Computed values

HISS gives Co substituting for As in Rh2Ni2AsP (P4mm) (1 in 4) a density of states within about 0.4 eV of the Fermi energy of 0.197 states/eV per atom, a spin polarization near EF of -14.74 %, a total spin moment ms of the cell of 4.15 Bohr magnetons and a largest on-site spin moment of 2.697 Bohr magnetons.